crystal & symmetry & theory & lattice constant a [Å] & lattice constant c [Å] & density [g/cm³] & mean distance to the nearest neighbour [Å] & shortest distance from Au to its first shell of neighbours [Å] & longest distance from Au to its first shell of neighbours [Å] \\
\hline
MgTaAu$_{6}$ & P4/mmm & r2SCAN & 4.093 & 8.386 & 16.39 & 2.894 & 2.894 & 2.959 \\